Q: What does DFT (r2SCAN) give for a freestanding 1.75-nm-thick (001)-oriented thin film of dinickel silicide in #62 (30 atomic layers thick, terminated on each side by Ni 0.64 Å above the next Si plane before relaxation, current in the [010] direction at 300 K) (remark: not checked against measurements)?
A: The width-normalized ballistic conductance is 12.5 G₀/nm, the ballistic electrical conductance divided by cross-section area is 0.553 ×10¹⁵ S/m², the bulk-normalized ballistic conductance per area is 0.849 and the conductivity relative to bulk at the same constant relaxation time is 0.700.

Q: What does HSE06 on r2SCAN geometries give for an O atom (bonded to 3 In and 1 Zn; 3.86 Å from the defect) at interstitial H (charge +1; as a hydroxyl; nearest metals Zn at 2.4 Å, Zn at 2.5 Å, Zn at 2.5 Å, In at 2.6 Å and In at 2.7 Å) in amorphous In-Ga-Zn oxide (In:Ga:Zn = 5:1:3) (remark: such values missed their lab check; a learned potential made the glass; the structure isn't a minimum in HSE06; includes a lasting rearrangement of the glass)?
A: The ¹⁷O QCC (C_Q) is -2.88 MHz.

Q: What does r2SCAN with semicore states give for an O atom (bonded to 3 In at 2.06 to 2.08 Å) in amorphous In-Ga-O with In:Ga = 2:1 (defect-free, melt-quenched sample 7) (remark: such values missed their lab check; a learned potential made the glass)?
A: The ¹⁷O QCC (C_Q) is 5.70 MHz.

Q: What does TASK give for an In vacancy near the Al<sub>2</sub>O<sub>3</sub>/As-terminated In<sub>0.5</sub>Ga<sub>0.5</sub>As(001) interface (5.4 Å deep in In<sub>0.5</sub>Ga<sub>0.5</sub>As at the lower interface 2, As-terminated In<sub>0.5</sub>Ga<sub>0.5</sub>As(001)/Al<sub>2</sub>O<sub>3</sub>, 4 As neighbours) (remark: one site in one model; a metastable level in HSE06; the same calculation in HSE06 missed its lab check)?
A: The (-2/-3) charge transition level above the VBM of In<sub>0.5</sub>Ga<sub>0.5</sub>As is 0.74 eV.

Q: What does RPBE-D3//r2SCAN+rVV10 give for CF<sub>4</sub>/Ge(100)-(2×1)-H (one H bonded to each dimer atom) (coverage 0.78 × 10¹⁴ cm⁻², molecular state) (remark: not checked against measurements)?
A: The energy of adsorption, negative when adsorption is favorable is -0.10 eV.

Task: estimate the PBEsol on HSE06 geometries result for a Si–Si defect pair (Si<sub>Al</sub>–Si<sub>Al</sub>) in α-alumina (charge +1, spin 1/2, about C1 symmetry, nucleus: O with 1 Si at 1.73 Å and 3 Al at 1.89 to 2.07 Å, 1.73 Å from the atom with the most spin) (remark: this charge is never the stable one).
Answer: a<sub>iso</sub>(¹⁷O) -100 MHz, electron–nuclear dipolar coupling constant T for ¹⁷O (A∥ = A<sub>iso</sub> + 2T) -7.43 MHz and Voronoi spin population of the atom 0.053 electrons

Task: estimate the rev-vdW-DF2 result for Ir(CH<sub>2</sub>CHCH<sub>2</sub>)<sub>3</sub>* dissociation to Ir(CH<sub>2</sub>CHCH<sub>2</sub>)<sub>2</sub>(CH<sub>2</sub>CHCH)* + H* on O/Ir(111) with 5.0 O atoms/nm² (lateral cell area: 1.61 nm²) (remark: this method missed its lab check on clean surfaces' barriers; the barrier may be far too high, as the top wasn't joined to the reactant; the barrier may be too low, as DFT didn't follow the whole path; no saddle, as the path falls straight to the products).
Answer: barrier along the proposed path, relative to the adsorbed reactant 0.32 eV

Task: estimate the PBEsol ΔSCF on r2SCAN+rVV10 geometries result for an N atom (in C16H41HfN4; bonded to 2 C and Hf; N-C 1.45 to 1.46 Å, N-Hf 2.06 Å; one of 2 alike) of reacted Hf(NEt2)4 (turned into C16H41HfN4 (with H from the slab, on O)) on OH-terminated m-ZrO<sub>2</sub>(-111) (4.5 bridging OH nm⁻²) (surface coverage 0.56 nm⁻²) (remark: not checked against measurements; other products may be lower).
Answer: ΔBE(N 1s) relative to N bonded to 2 C and Hf in Hf(NEt2)4(g) -0.67 eV

Task: estimate the HSE06-D3(BJ)//r2SCAN+rVV10 with a CCSD(T) cluster correction result for the etch step (*N)2Si(OH)2 + HF(g) → (*N)SiF(OH)2 + *NH (HF breaking the Si-N back bond; once the site has reacted with 1 H2O; the site also has a dative bond to *NH2) on β-Si<sub>3</sub>N<sub>4</sub>(0001) with NH<sub>2</sub> and NH coverages of 6.0 and 6.0 nm⁻² (1.50 nm² slab model) (remark: not checked against measurements; includes the relief of any strain from the step before; other bonds change too).
Answer: energy of the product state with respect to the non-interacting reactants -1.79 eV

Task: estimate the HISS result for a Bi–C defect pair (Bi<sub>Si</sub>–C<sub>i</sub>) in silicon (total magnetic moment 1 μB for q = 0 and 0 μB for q = -1) (remark: such barriers missed their lab check, and real ones can be far lower).
Answer: electron capture barrier E<sub>b</sub> (classical, CCD, initial charge state q = 0) 0.13 eV, Marcus electron-capture barrier, q = 0 0.11 eV and hole capture barrier from Marcus theory (initial charge state -1) 1.83 eV

Q: What does binary-encounter-Bethe (BEB) theory on G0W0 levels//ωB97X-D3(BJ) give for gaseous SiHI (name: iodosilylene) (remark: not checked against measurements)?
A: The σ<sub>ion</sub> (total, electron impact, 10 eV) is 0.239 Å², the σ<sub>ion</sub> (total, electron impact, 12 eV) is 1.34 Å², the σ<sub>ion</sub> (total, electron impact, 15 eV) is 3.39 Å², the σ<sub>ion</sub> (total, electron impact, 20 eV) is 5.99 Å², the σ<sub>ion</sub> (total, electron impact, 30 eV) is 8.84 Å² and the σ<sub>ion</sub> (total, electron impact, 50 eV) is 10.1 Å².

Q: What does LAK on r2SCAN geometries give for an O atom (bonded to 1 In and 3 Zn; 3.03 Å from the defect) at two interstitial H from a split H2 (charge 0; as one H on metal and a hydroxyl; the metals nearest to either H are Zn at 1.6 Å, Zn at 2.4 Å, Zn at 2.4 Å, Zn at 2.5 Å and In at 2.6 Å) in amorphous In-Zn oxide (In:Zn = 1:2) (remark: such values missed their lab check; a learned potential made the glass)?
A: The ¹⁷O QCC (C_Q) is -1.11 MHz.

Q: What does harmonic transition-state theory on optB88-vdW//rev-vdW-DF2 give for the reaction Ru(CH2CHCHCH2)(PhEt)* + O* → Ru(CH2CHCHCH2)* + cyclo[C(CH2CH3)(O)CHCHCHCHCH]* on Ru(0001) precovered with 5.0 O per nm² (1.59 nm² cell, PhEt: ethylbenzene) (remark: the same calculation in rev-vdW-DF2 missed its lab check on clean surfaces' barriers; a pose with a barely broken bond is lower; an adsorbed state may be short-lived; the barrier may be far too high, as the path may not begin at the reactant's lowest pose; the barrier may be too low, as DFT didn't follow the whole path; DFT didn't follow the whole path; may be too fast, as any rise to the separated fragments isn't counted)?
A: The log10 of the forward rate coefficient in s⁻¹ per surface site at 200 °C, for unit coverages of the reactants is 0.0, the log10 of the forward rate coefficient in s⁻¹ per surface site at 300 °C, for unit coverages of the reactants is 2.3 and the log10 of the forward rate coefficient in s⁻¹ per surface site at 400 °C, for unit coverages of the reactants is 3.9.

Task: estimate the r2SCAN+rVV10 + transition-state theory with a kT/h prefactor result for an O-vacancy defect near the SiO<sub>2</sub>/Si(001) interface, structure 3 (5.7 Å into the amorphous SiO2 from interface 1, total charge 0, reaction: Si-Si + a free H atom → Si• + H-Si, or a bridge of H) (remark: one path at one site in one model; not checked against measurements).
Answer: log10 of the ZPE-corrected reverse rate constant in s⁻¹ at 125 °C -6.0 and log10 of the ZPE-corrected reverse rate constant in s⁻¹ at 400 °C 1.9

Q: What does r2SCAN+rVV10 on r2SCAN geometries give for amorphous La<sub>2</sub>Hf<sub>2</sub>O<sub>7</sub> with one added Ru atom (q = +1, mean over supercells) (remark: not checked against measurements; a learned potential made the glass; a lower path may be missing)?
A: The E<sub>m</sub> for migration 10 Å away from the lowest-energy site is 2.23 eV.

Q: What does ωB97M-V//r2SCAN+rVV10 give for the reaction O-SbCl2* + H → O-SbCl* + HCl (ligand's removal by a hydrogen atom; following O-H* + SbCl3 → O-SbCl2* + HCl; the grafted Sb is bonded to one O of the surface) on OH-terminated α-cristobalite SiO<sub>2</sub>(101), 4.9 single SiOH/nm² (lateral cell area of 1.63 nm²) (remark: not checked against measurements)?
A: The activation barrier relative to the adsorbed state is 0.25 eV, the ΔE‡ measured from the infinitely separated reactants is 0.29 eV, the reverse activation barrier measured from the adsorbed final state is 1.41 eV and the overall activation energy, largest rise from any state to a later one, with desorption included is 0.36 eV.

Q: What does LAK on r2SCAN geometries give for an In atom (bonded to 6 O; 3.95 Å from the defect) at interstitial H (charge -1; as H on metal; nearest metals Zn at 1.6 Å, In at 1.9 Å, In at 2.3 Å, Zn at 3.0 Å and Zn at 3.5 Å) in non-crystalline In–Ga–Zn oxide with [In]:[Ga]:[Zn] = 3:1:1 (remark: such values missed their lab check, which had only other elements; a learned potential made the glass; usually not the lowest form at this charge)?
A: The ¹¹⁵In C_Q is -130 MHz.

Q: What does HSE06 on r2SCAN geometries give for a Zn atom (bonded to 4 O and 1 H; to 4 O without the defect; 1.81 Å from the defect) at an O vacancy holding two H (charge 0; as two H on metals; the missing O was bonded to 3 In and 1 Ga; nearest metals Ga at 1.9 Å, In at 2.3 Å, In at 2.4 Å, In at 2.8 Å and Zn at 3.3 Å) in InGaZnO<sub>4</sub> in a low-density amorphous state at 5.53 g/cm³ (remark: such values missed their lab check; a learned potential made the glass; includes a lasting rearrangement of the glass; the sign means little, as η is near 1)?
A: The ⁶⁷Zn quadrupole coupling constant (C_Q) is 7.1 MHz.

Q: What does DD-PBE0 on HSE06 geometries give for a F–Sc defect pair (F<sub>O</sub>–Sc<sub>Hf</sub>) in polar orthorhombic hafnium oxide in #29 (charge +1, spin 1/2, on the O site with 3 Hf at a mean 2.10 Å, about C1 symmetry, nucleus: Sc with 6 O at 2.08 to 2.27 Å and 1 F at 2.15 Å, part of the defect, 2.27 Å from the atom with the most spin) (remark: not checked against measurements; a lower, rearranged state exists; the electron may be partly the host's own)?
A: The scandium-45 quadrupole coupling constant (QCC) is 18.0 MHz.

Task: estimate the LDA on r2SCAN+rVV10 geometries result for a vacuum-separated Hf<sub>0.5</sub>Zr<sub>0.5</sub>O<sub>2</sub> (001) slab containing 6 cation layers and constructed from the monoclinic structure (space group P21/c) (Hf and Zr in alternate planes, 2×1 cell, bare, doped with 1 N for O and 1 F for O per 53 Å² cell, dopants in the outermost cation layer at the face with the lower vacuum level before doping) (remark: the same calculation in r2SCAN+rVV10 missed its lab check).
Answer: segregation energy relative to the middle of the film (negative if favorable) -0.853 eV per N

Q: What does r2SCAN+rVV10 on rescaled r2SCAN geometries give for the V_Al–I complex in nickel monoaluminide in #221 (I coordination: 8 Ni + 6 Al) (remark: not checked against measurements; the lowest interstitial has a host atom off its site, which may take a high barrier to reach; the small cell strains the interstitial, raising its energy; the lone vacancy reconstructs, with one Ni atom moved from its own site to a site of Al)?
A: The binding energy E<sub>b</sub> between the vacancy and the I interstitial (zero-point vibrations omitted, positive if binding is favourable) is 7.13 eV and the I–vacancy binding energy (relative to interstitial I, positive for attraction, with r2SCAN ZPE correction) is 7.13 eV.

Q: What does DLPNO-CCSD(T)/CBS//B3LYP-D4 plus ωB97M-V/SMD solvation give for the aqueous cleavage of the Si-O bond of Si(CH3)(OH)2-OSiH3 (a cluster model of a low-k organosilicate) by OH⁻ (1 further explicit water, etchant at 1 mol/L, associative path) (remark: this method missed its lab check; the change with temperature is unreliable; with so few waters the barrier may be far off)?
A: The common logarithm of the transition-state theory (TST) rate per bond per second in 1 molar etchant at 80 °C is 4.4.

Q: What does ωB97X-D3(BJ) give for the transition state of the gas-phase abstraction Mo(N(CH3)2)4 + CH3 → Mo(CH3NCH2)(N(CH3)2)3 + CH4 (on the doublet surface)?
A: The absolute frequency of the imaginary mode is 1270 1/cm, the length of the additional Mo-C bond between the two reactants is 2.34 Å, the Mayer bond order of the extra molybdenum–carbon bond connecting the two reactant fragments is 0.73, the total Hirshfeld charge of the reactant 1 fragment is 0.09 e and the fragment spin population of reactant 1 is 1.00.

Q: What does RPBE on r2SCAN geometries give for Sc migration by the vacancy mechanism in HfN in Fm-3m (on Hf's site, paired with a vacancy of Hf) (remark: not checked against measurements; activation energies built on it missed their lab check)?
A: The migration barrier in all three dimensions is 4.37 eV and the maximum saddle-point energy of the dopant-moving jumps, with the lowest dopant–vacancy pair as zero is 3.66 eV.

Q: What does r2SCAN+rVV10 give for (100)-oriented t-ZrO<sub>2</sub> (P42/nmc) between two rhodium (110) electrodes shorted together (8 cation planes thick, clamped to the polar phase's lattice, pseudocubic indices, fourfold axis in the plane along the polar phase's long axis, fcc Rh strained to fit the film, abrupt single-domain model, at the narrower of its two interfaces) (remark: not checked against measurements; the film reconstructed here)?
A: The film–electrode spacing, measured from the outermost cations to the first electrode plane is 2.72 Å, the intralayer buckling of the electrode's 1st layer is 0.33 Å, the net charge of the nearer electrode half by Bader partitioning, normalised to interface area is 0.13 e/nm², the average Bader charge of the film's outermost O atoms is -1.20 e and the signed distance from the film's outermost cation plane to its outermost oxygen atom (outward positive) is 1.01 Å.

Task: estimate the PBEsol on r2SCAN geometries result for one impact of a neutral 75 eV Ar atom on pristine Mo(110) (θ<sub>i</sub> = 0°, aim point 0.1 Å off the centre of the largest gap between the top atoms, impact parameters 1.56 Å and 1.72 Å to two Mo atoms at the top, T = 0 K) (remark: not checked against measurements; an atom ended towards the impact's periodic image; a longer run might end differently; not converged with the k-mesh; one trajectory, not a mean).
Answer: net energy change of the relaxed slab plus any departed species at rest, relative to the pristine slab and the free projectile 3.04 eV

Task: estimate the optB88-vdW//rev-vdW-DF2 result for the dissociation of adsorbed CHCHCHCHCH into adsorbed CHCHCHCHC and H on the Al/Ru-terminated RuAl(110) surface (remark: the same calculation in rev-vdW-DF2 missed its lab check).
Answer: reaction barrier measured from the adsorbed reactant 0.08 eV

Q: What does r2SCAN on HSE06 geometries give for a Cl–Si defect pair (Cl<sub>C</sub>–Si<sub>C</sub>) in 4H-silicon carbide in #186 (4H polytype, charge +2, spin 1/2, on the hexagonal site of C and the quasi-cubic site of C, about Cs symmetry, nucleus: Cl with 4 Si at 2.23 to 2.54 Å, part of the defect, 2.54 Å from the atom with the most spin) (remark: the isotropic part lacks core polarization; in a test radical the isotropic part was over 25% off the all-electron value)?
A: The a<sub>iso</sub>(³⁵Cl) is 64.0 MHz and the ³⁵Cl dipolar hyperfine constant T (A∥ = a<sub>iso</sub> + 2T) is 1.44 MHz.

Task: estimate the optB88-vdW//rev-vdW-DF2 result for the reaction Rh(acac)3* + H* → Rh(acac)2* + Hacac* on Rh(211) precovered with 10.1 H per nm² (1.78 nm² cell, Hacac: acetylacetone (enol), acac: acetylacetonate) (remark: the same calculation in rev-vdW-DF2 missed its lab check on clean surfaces' barriers; the barrier may be too low, as DFT didn't follow the whole path; a lower path may have been missed; only an estimate, as no saddle converged).
Answer: activation energy relative to the separately adsorbed reactants 1.90 eV

Q: What does hybrid DFT (HSE06) give for gallium on the arsenic site near the HfO<sub>2</sub>/GaAs(110) interface (site 3.1 Å inside GaAs from interface 1, where the upper (110) face of GaAs meets HfO<sub>2</sub>, with 4 Ga nearest neighbours) (remark: one site in one model; includes a wider rearrangement of the stack; not converged with the cell's size; this method missed its lab check; includes rebonding)?
A: The mass-weighted atomic displacement on charge capture or emission, ΔQ (+2/0) is 20.7 amu^½ Å.

Q: What does ωB97M-V/SMD//B3LYP-D4 give for the aqueous cleavage of the Ti-O bond of Ti(OSiH3)2(OH)-OSiH3 (a cluster model of a silicate of Ti) by H2O2 (keeping its O-O bond) (3 further explicit waters, etchant at 1 mol/L, a path on which the metal first binds the new group) (remark: this method missed its lab check; the metal has fewer neighbors than in many solids, so may react far more easily than its film; the metal may hold too few waters; ωB97M-V's barriers on metals are below measured ones; forms with a further bridge, which can be much lower, were left out)?
A: The in vacuo electronic energy contribution to the free energy of activation at 25 °C is -52.6 kJ mol⁻¹, the solvation part of ΔG<sub>act</sub> (continuum model, T = 25 °C) is 28.6 kJ mol⁻¹, the zero-point vibrational energy (ZPVE) contribution to the Gibbs energy of activation at 25 °C is 0.4 kJ mol⁻¹, the thermal enthalpy contribution to the Gibbs free energy of activation at 25 °C is -6.9 kJ mol⁻¹ and the activation entropy term −TΔS‡ at 25 °C is 75.3 kJ mol⁻¹.

Q: What does DFT (LDA) give for rutile TiO2 with 2 Al for Ti and 1 Mo for Ti in 8 formula units (lowest arrangement found, stress-free, space group Imm2, the ideal rutile cell's axes a ≤ b) (remark: the same calculation in r2SCAN+rVV10 missed its lab check; functionals give different space groups; the cell is polar, so this may be a frozen ferroelectric's response; undoped rutile TiO2 comes out much too soft)?
A: The soft-mode frequency along the a axis is 76 1/cm, the soft phonon frequency for polarization along b is 76 1/cm, the soft phonon frequency for polarization along c is 137 1/cm, the fraction of the a-axis ionic permittivity due to the soft mode is 0.61, the soft-mode fraction of the ionic dielectric constant along b is 0.61 and the soft-mode fraction of the ionic dielectric constant along c is 0.13.